C15 Laves phase GdRu2 (space group Fd-3m)
functional: DFT-r2SCAN
per-atom electron population of the occupied Gd(5d) states: 2.1
occupied Gd 5d band centre relative to E$_{F}$: -2.31 eV
per-atom electron population of the occupied Gd(4f) states: 7.0
occupied Gd 4f band centre relative to E$_{F}$: -4.74 eV
per-atom electron population of the occupied Ru(4d) states: 7.2
occupied Ru 4d band centre relative to E$_{F}$: -2.43 eV